[HSE06@PBE] Hf2Sn2S7Se (Cm), +1% biaxial strain in the (001) plane: calculated bandgap = 1.00 eV
[DFT-PBEsol] AuIn2Sn2 (Aea2), +4.5% biaxial strain in the (001) plane, other dimensions held: calculated bandgap = 0.00 eV